Zr₆Pt₇Ga₁₆ in Fm3̄m, No. 225 / r²SCAN / interband part of Im ε(ω) at a photon energy of 0.5 eV 34 / interband part of Im ε(ω) at a photon energy of 0.75 eV 33 / interband part of Im ε(ω) at a photon energy of 1 eV 37 / interband part of Im ε(ω) at a photon energy of 1.25 eV 26 / interband part of Im ε(ω) at a photon energy of 1.5 eV 22 / interband part of Im ε(ω) at a photon energy of 2 eV 24
La₄Cu in I4/m, No. 87 / r²SCAN / interband part of Im ε(ω) at a photon energy of 3 eV 8.7 / interband part of Im ε(ω) at a photon energy of 5 eV 3.9
Sc2InP in R-3m / r²SCAN / interband part of Im ε(ω) at a photon energy of 3 eV 14 / interband part of Im ε(ω) at a photon energy of 5 eV 5.9
Ba3Cu2Ga9 in Immm / r²SCAN / interband part of Im ε(ω) at a photon energy of 0.5 eV 60 / interband part of Im ε(ω) at a photon energy of 0.75 eV 41 / interband part of Im ε(ω) at a photon energy of 1 eV 33 / interband part of Im ε(ω) at a photon energy of 1.25 eV 35 / interband part of Im ε(ω) at a photon energy of 1.5 eV 30 / interband part of Im ε(ω) at a photon energy of 2 eV 29